DFT results

Task: estimate the r2SCAN result for SrCu3Ge2 in #12.
Answer: DOS within ~0.4 eV of EF 0.383 states/eV per atom

Task: estimate the HSE06 result for the point defect Ge_Se in stannite copper cadmium tin selenide in #121 (1 in 16).
Answer: computed energy separation between the highest filled and lowest empty states 0.000 eV

Q: What does r2SCAN+D3(BJ) give for In5AlAs6 in #157?
A: The computed Eg is 0.6 eV.

Task: estimate the HSEsol result for the (100) surface of CoAu2Zn5 in I4/mmm (7.9 Å film) (remark: doubtful).
Answer: vacuum work function 4.4 eV

Q: What does r2SCAN give for the point defect Vac_Cd (q = 0) (site 1 of 2) in CdZn2S3 in #8 (36-atom cell)?
A: The average displacement of first-nearest-neighbor atoms away from the defect site is -0.184 Å and the displacement d_max of the most displaced host atom is 0.267 Å.

Task: estimate the r2SCAN result for Zr3NiIrPdAl3 in #174.
Answer: mass per unit volume 7.742 g/cm³, average nearest-neighbor distance ⟨dNN⟩ 2.638 Å, cell parameter a 7.109 Å, lattice constant c 3.489 Å, mean Ir–neighbor distance (9 nearest neighbors) 2.753 Å and mean Ni–neighbor distance (9 nearest neighbors) 2.716 Å

Task: estimate the r2SCAN result for a neutral S interstitial in CoNi5S8 in I-4m2 (28-atom cell).
Answer: displacement d_max of the most displaced host atom 0.180 Å

Q: What does r2SCAN give for the point defect Sn_Ga in YPt6Ga in #123 (1 in 4)?
A: The cell parameter a is 4.048 Å, the lattice constant c is 7.937 Å, the doped-site bond distance d_avg, averaged over the 12 nearest neighbours is 2.831 Å and the change in average atomic volume is 1.061 %.

Q: What does HISS give for MnGa in #166?
A: The DOS within ~0.4 eV of EF is 0.388 states/eV per atom, the spin polarization near the Fermi level is -34.67 % and the max. atomic spin moment ms is 3.915 Bohr magnetons.

Q: What does PBEsol give for B substituting for C in TaC in I4/mmm (under -1.6% of biaxial strain in the (001) plane, 1 in 16)?
A: The cell parameter a is 3.092 Å, the lattice constant c is 4.477 Å, the doped-site bond distance d_avg, averaged over the 6 nearest neighbours is 2.213 Å and the change in average atomic volume is 0.328 %.

Q: What does MACE-MPA-0 (machine-learned potential) give for TaAu4 in #87?
A: The average volume per atom is 17 A^3/atom.

Q: What does PET-OMat-S (machine-learned potential) give for HfTaNbWC4 in #8?
A: The isotropic shear modulus μ (Hill approximation) is 173.7 GPa, the modulus of elasticity (Hill average) is 433.4 GPa, the highest zone-center phonon frequency of the computed cell is 664.5 cm-1, the ΔH_mix relative to HfNb2WC4 (Cm) and HfTa2WC4 (Cm) is -1.971 meV/atom, the Poisson's ratio from the Hill-averaged bulk and shear moduli is 0.248 and the longitudinal sound velocity vl (polycrystalline) is 6.433 km/s.

Q: What does HSE06 give for the point defect Vac_Si (q = 0) (4-fold site) in CaZrFe4Si4 in #123 (40-atom cell) (remark: doubtful)?
A: The net spin magnetization integrated over the cell is 27.54 Bohr magnetons.

Task: estimate the r2SCAN result for the point defect Vac_Sr (q = 0) (12-fold site) in Sr2Pd5P2 in #123 (36-atom cell, from the pure elements).
Answer: formation enthalpy 3.2 eV

Task: estimate the r2SCAN result for Hf2TiO6 in #136.
Answer: hole eff. mass (directional harmonic avg.) 2.146 m_0

Task: estimate the HISS result for the (110) facet of Y5ScCu4 in #123 (4.8 Å film).
Answer: vacuum work function 3.0 eV